DFT results

Ti2Rh6B in Fm-3m, r²SCAN geometry by PBEsol + Boltzmann transport with a constant relaxation time (remark: the same calculation in r2SCAN missed its lab check on Hall coefficients for a constant mean free path) => ordinary weak-field Hall coefficient at 295 K (negative if electron-like) 3.10 ×10⁻¹⁰ m³/C
SrAu2 in Imma, relaxed using the r2SCAN functional, a the shortest axis and c the longest by PBEsol + Boltzmann transport with a constant mean free path (remark: the same calculation in r2SCAN missed its lab check) => ordinary weak-field Hall coefficient at 295 K (negative if electron-like) (field along a) -3.90 ×10⁻¹⁰ m³/C, ordinary weak-field Hall coefficient at 295 K (negative if electron-like) (field along b) -2.00 ×10⁻¹⁰ m³/C, ordinary weak-field Hall coefficient at 295 K (negative if electron-like) (field along c) -3.61 ×10⁻¹⁰ m³/C, ordinary weak-field Hall coefficient at 295 K (negative if electron-like) (averaged over directions) -3.17 ×10⁻¹⁰ m³/C
C15 TaV2 in Fd-3m, r²SCAN geometry by PBEsol + Boltzmann transport with a constant mean free path (remark: the same calculation in r2SCAN missed its lab check) => ordinary weak-field Hall coefficient at 295 K (negative if electron-like) 2.82 ×10⁻¹⁰ m³/C
B2 MgHg, r²SCAN geometry by r2SCAN with spin–orbit coupling + Boltzmann transport with a constant relaxation time (remark: the same calculation in r2SCAN missed its lab check on Hall coefficients for a constant mean free path; the mean Hall coefficient's sign depends on the scattering that is assumed) => ordinary weak-field Hall coefficient at 295 K (negative if electron-like) 0.068 ×10⁻¹⁰ m³/C
Lu3Pt4 in R-3, r²SCAN geometry by PBEsol + Boltzmann transport with a constant relaxation time (remark: the same calculation in r2SCAN missed its lab check on Hall coefficients for a constant mean free path; the mean Hall coefficient's sign depends on the scattering that is assumed) => ordinary weak-field Hall coefficient at 295 K (negative if electron-like) (field along a) -0.339 ×10⁻¹⁰ m³/C, ordinary weak-field Hall coefficient at 295 K (negative if electron-like) (field along c) -2.47 ×10⁻¹⁰ m³/C, ordinary weak-field Hall coefficient at 295 K (negative if electron-like) (averaged over directions) -1.05 ×10⁻¹⁰ m³/C
SrRu4Sb12 in Im-3, r2SCAN structure by r2SCAN with spin–orbit coupling + Boltzmann transport with a constant relaxation time (remark: the same calculation in r2SCAN missed its lab check on Hall coefficients for a constant mean free path; may not be converged) => ordinary weak-field Hall coefficient at 295 K (negative if electron-like) -10.1 ×10⁻¹⁰ m³/C
LuPdGa in Pnma, at the r2SCAN equilibrium geometry, lattice constants ordered b < a < c by PBEsol + Boltzmann transport with a constant mean free path (remark: the same calculation in r2SCAN missed its lab check; a component's sign depends on the scattering that is assumed; may not be converged; so anisotropic that a polycrystal's value can lie far from the mean) => ordinary weak-field Hall coefficient at 295 K (negative if electron-like) (field along a) 0.098 ×10⁻¹⁰ m³/C, ordinary weak-field Hall coefficient at 295 K (negative if electron-like) (field along b) -0.497 ×10⁻¹⁰ m³/C, ordinary weak-field Hall coefficient at 295 K (negative if electron-like) (field along c) -0.326 ×10⁻¹⁰ m³/C, ordinary weak-field Hall coefficient at 295 K (negative if electron-like) (averaged over directions) -0.242 ×10⁻¹⁰ m³/C
La2IrIn8 in P4/mmm, r²SCAN geometry by r2SCAN with spin–orbit coupling + Boltzmann transport with a constant relaxation time (remark: the same calculation in r2SCAN missed its lab check on Hall coefficients for a constant mean free path; so anisotropic that a polycrystal's value can lie far from the mean) => ordinary weak-field Hall coefficient at 295 K (negative if electron-like) (field along a) -2.41 ×10⁻¹⁰ m³/C, ordinary weak-field Hall coefficient at 295 K (negative if electron-like) (field along c) -5.07 ×10⁻¹⁰ m³/C, ordinary weak-field Hall coefficient at 295 K (negative if electron-like) (averaged over directions) -3.30 ×10⁻¹⁰ m³/C
HfNiGa in P-62m, r2SCAN structure by r2SCAN with spin–orbit coupling + Boltzmann transport with a constant mean free path (remark: the same calculation in r2SCAN missed its lab check; may not be converged; so anisotropic that a polycrystal's value can lie far from the mean; numerically unsure, as it hardly conducts in one direction) => ordinary weak-field Hall coefficient at 295 K (negative if electron-like) (field along a) 1.74 ×10⁻¹⁰ m³/C, ordinary weak-field Hall coefficient at 295 K (negative if electron-like) (field along c) 165 ×10⁻¹⁰ m³/C, ordinary weak-field Hall coefficient at 295 K (negative if electron-like) (averaged over directions) 56.2 ×10⁻¹⁰ m³/C
CaCdSn in P-62m, r²SCAN geometry by r2SCAN with spin–orbit coupling + Boltzmann transport with a constant relaxation time (remark: the same calculation in r2SCAN missed its lab check on Hall coefficients for a constant mean free path; the mean Hall coefficient's sign depends on the scattering that is assumed) => ordinary weak-field Hall coefficient at 295 K (negative if electron-like) (field along a) 38.8 ×10⁻¹⁰ m³/C, ordinary weak-field Hall coefficient at 295 K (negative if electron-like) (field along c) 14.4 ×10⁻¹⁰ m³/C, ordinary weak-field Hall coefficient at 295 K (negative if electron-like) (averaged over directions) 30.7 ×10⁻¹⁰ m³/C
rock-salt scandium arsenide in Fm-3m, r²SCAN geometry by LAK + Boltzmann transport with a constant relaxation time (remark: the same calculation in r2SCAN missed its lab check on Hall coefficients for a constant mean free path; the mean Hall coefficient's sign depends on the scattering that is assumed) => ordinary weak-field Hall coefficient at 295 K (negative if electron-like) 6.23 ×10⁻¹⁰ m³/C
thallium monosulfide (TlS) in R-3m by PBEsol + Boltzmann transport with electron-phonon scattering (remark: the same calculation in r2SCAN missed its lab check on Hall coefficients for a constant mean free path; without dispersion, so weakly bound layers or chains may lie too far apart; it has a gap, or nearly one, in some functional, so may be no metal; so anisotropic that a polycrystal's value can lie far from the mean) => ordinary weak-field Hall coefficient at 295 K (negative if electron-like) (field along a) -36.0 ×10⁻¹⁰ m³/C, ordinary weak-field Hall coefficient at 295 K (negative if electron-like) (field along c) -22.9 ×10⁻¹⁰ m³/C, ordinary weak-field Hall coefficient at 295 K (negative if electron-like) (averaged over directions) -31.6 ×10⁻¹⁰ m³/C, phonon-limited Hall mobility at 295 K (from the means over directions) 43 cm²/(V s)
ZrPdSb in Pnma, at the r2SCAN equilibrium geometry, lattice constants ordered b < a < c by PBEsol + Boltzmann transport with a constant mean free path (remark: the same calculation in r2SCAN missed its lab check) => ordinary weak-field Hall coefficient at 295 K (negative if electron-like) (field along a) 12.1 ×10⁻¹⁰ m³/C, ordinary weak-field Hall coefficient at 295 K (negative if electron-like) (field along b) 3.53 ×10⁻¹⁰ m³/C, ordinary weak-field Hall coefficient at 295 K (negative if electron-like) (field along c) 4.75 ×10⁻¹⁰ m³/C, ordinary weak-field Hall coefficient at 295 K (negative if electron-like) (averaged over directions) 6.79 ×10⁻¹⁰ m³/C
TlTe in I4/mcm, r2SCAN structure by PBEsol + Boltzmann transport with a constant mean free path (remark: the same calculation in r2SCAN missed its lab check; without dispersion, so weakly bound layers or chains may lie too far apart; a component's sign depends on the scattering that is assumed; so anisotropic that a polycrystal's value can lie far from the mean) => ordinary weak-field Hall coefficient at 295 K (negative if electron-like) (field along a) 14.7 ×10⁻¹⁰ m³/C, ordinary weak-field Hall coefficient at 295 K (negative if electron-like) (field along c) 0.674 ×10⁻¹⁰ m³/C, ordinary weak-field Hall coefficient at 295 K (negative if electron-like) (averaged over directions) 10.0 ×10⁻¹⁰ m³/C
Ti3AlC in Pm-3m, r2SCAN structure by LAK + Boltzmann transport with a constant mean free path (remark: the same calculation in r2SCAN missed its lab check; the lattice has imaginary phonons at 295 K in one or more functionals) => ordinary weak-field Hall coefficient at 295 K (negative if electron-like) 2.29 ×10⁻¹⁰ m³/C
TaNiTe2 in Pmna, r2SCAN-relaxed structure, c < b < a by r2SCAN with spin–orbit coupling + Boltzmann transport with a constant relaxation time (remark: the same calculation in r2SCAN missed its lab check on Hall coefficients for a constant mean free path; without dispersion, so weakly bound layers or chains may lie too far apart; so anisotropic that a polycrystal's value can lie far from the mean) => ordinary weak-field Hall coefficient at 295 K (negative if electron-like) (field along a) -6.70 ×10⁻¹⁰ m³/C, ordinary weak-field Hall coefficient at 295 K (negative if electron-like) (field along b) -1.40 ×10⁻¹⁰ m³/C, ordinary weak-field Hall coefficient at 295 K (negative if electron-like) (field along c) -14.3 ×10⁻¹⁰ m³/C, ordinary weak-field Hall coefficient at 295 K (negative if electron-like) (averaged over directions) -7.46 ×10⁻¹⁰ m³/C